First-principles data

crystal & space group & functional & E$_{form}$ [eV/atom] \\
\hline
Hf$_8$Ni$_3$Ge & P422 & MACE-MPA-0 (machine-learned potential) & -0.40 \\
MgYPd & Pnma & PET-MAD-S 1.6 (machine-learned potential) & -0.70 \\